gaseous MoBr⁻, septet, anion of: molybdenum monobromide by PBE0-D3(BJ)//ωB97X-D3(BJ) (remark: the quintet is spin-contaminated, so the true gap may differ much) -> electronic energy of the quintet relative to the septet 0.46 eV